rev-vdW-DF2 gives N$_2$ on η2-CuAl(001) with mixed Al/Cu termination (cell axes ordered b < c < a) a shortest adsorbate-to-substrate N–Al bond distance of 2.05 Å and a N–N bond length in the adsorbate of 1.11 Å.